Q: What does DFT-r2SCAN give for Ag₂Cr₂O₇ (C2/m)?
A: The stiffness coefficient c46 is 0.5 GPa.